At the r2SCAN-D4//PBE0-D3(BJ) level, the gas-phase reaction Si2Cl6 + H2O → SiCl3(OH) + SiHCl3 (remark: not checked against measurements) shows a ΔH_rxn at 298 K of -108.3 kJ mol⁻¹.
At the DFT-HSE06 level, oxygen vacancy near the a-SiO2/a-InGaZnO4 interface (4.3 Å into the amorphous SiO2 from interface 2, at a site bonded to 2 Si) (remark: one site in one model) shows an integrated spin density in charge state +2 of 0.00 μ_B and a shortest Si-Si distance across the vacancy in charge state +2 of 5.47 Å.